Task: estimate the r2SCAN+rVV10 result for the (114) surface of Bi2B3Br3 [I4/mcm] (remark: perhaps lowered by a distortion).
Answer: surface energy γ 0.17 J m⁻²

Task: estimate the DFT-r2SCAN result for the (611) surface plane of calcium antimonide (Ca4Sb3) [I-43d, No. 220].
Answer: surface energy γ 0.62 J m⁻²